We ran HSE06 on r2SCAN geometries on an O atom (bonded to 2 In, 1 Ga and 1 Zn; 2.83 Å from the defect) at interstitial H (charge -1; as H on metal; nearest metals Zn at 1.7 Å, Zn at 1.7 Å, In at 2.6 Å, Ga at 3.3 Å and Zn at 3.3 Å) in a-InGaZnO₄ (remark: such values missed their lab check; a learned potential made the glass; usually not the lowest form at this charge) and found that its C_Q(¹⁷O) is -2.46 MHz.

When an O atom (bonded to 1 In and 3 Zn; 2.94 Å from the defect) at an O vacancy (charge 0; the missing O was bonded to 2 In and 2 Zn; nearest metals In at 2.0 Å, Zn at 2.0 Å, Zn at 2.1 Å, In at 2.4 Å and Zn at 3.4 Å) in amorphous indium zinc oxide with an atomic In:Zn ratio of 1:2 is calculated with LAK on r2SCAN geometries (remark: such values missed their lab check; a learned potential made the glass; it may ionize in a larger cell), the C_Q(¹⁷O) is -3.91 MHz.

We ran r2SCAN with semicore states on an O atom (bonded to 1 In and 2 Zn at 1.87 to 2.07 Å) in amorphous 3:1:2 indium-gallium-zinc oxide (no defects, quench #5) (remark: such values missed their lab check; a learned potential made the glass) and found that its C_Q(¹⁷O) is 4.81 MHz.

We ran LAK on r2SCAN geometries on an O atom (bonded to 1 In and 3 Zn at 1.85 to 2.24 Å) in amorphous 1:1:2 indium-gallium-zinc oxide (no defects, quench #1) (remark: such values missed their lab check; a learned potential made the glass; the sign means little, as η is near 1) and found that its C_Q(¹⁷O) is -2.39 MHz.